DFT results

bare wurtzite ZnO(10-10), ordered monolayer of the carboxylic acid C7H6O2 (R-COOH → RCOO* + H*, R = phenyl, H* on a surface anion), 2.39 molecules per nm², 2 per cell; rev-vdW-DF2 (remark: this kind of calculation missed its lab check; such tilts were far too large); mean tilt of the tails from the surface normal: 56 degrees
pristine Al(111), ordered monolayer of the thiol C11H25NS (R-SH → RS* + ½ H2, R = 11-aminoundecyl), surface density 4.15 molecules per nm², 2 in each cell; rev-vdW-DF2 (remark: this kind of calculation missed its lab check; such tilts were far too large); mean tilt of the tails from the surface normal: 43 degrees
bare m-HfO$_2$($\bar{1}$11) surface, ordered monolayer of the carboxylic acid C12H25NO2 (R-COOH → RCOO* + H*, R = 11-aminoundecyl, H* on a surface anion), surface density 4.58 molecules per nm², 2 in each cell; rev-vdW-DF2 (remark: this kind of calculation missed its lab check; such tilts were far too large); mean tilt of the tails from the surface normal: 41.5 degrees
clean (10$\bar{1}$0) facet of AlN, ordered monolayer of the carboxylic acid C13H23F3O2 (R-COOH → RCOO* + H*, R = 12,12,12-trifluorododecyl, H* on a surface anion), surface density 2.59 molecules per nm², 2 in each cell; rev-vdW-DF2 (remark: this kind of calculation missed its lab check; such tilts were far too large); mean tilt of the tails from the surface normal: 62 degrees